Calculated properties

| Compound | System | Method | Remark | Result |
|---|---|---|---|---|
| bare molybdenum(110) | reaction MoCl5 → MoCl5* (between the inhibitors) at a full inhibitor layer of butylamine (bound by BuNH2 → C4H10N* + ½ H2; 5.9 per nm²), less one molecule per cell,, supercell area of 1.54 nm² | optB88-vdW//r²SCAN+rVV10 | not checked against measurements | energy change of reaction from isolated reactants to adsorbed products -4.70 eV |
| bare Ru(0001) | reaction CH3O3S* → CH3O2S* + O* at a full inhibitor layer of methanesulfonic acid (bound by MeSO3H → CH3SO3* + ½ H2; 5.7 per nm²), 1.57 nm² cell | r²SCAN+rVV10 | this method missed its lab check on layers' densities and losses; the products may lie far above their lowest places | reaction energy to the adsorbed products 1.64 eV |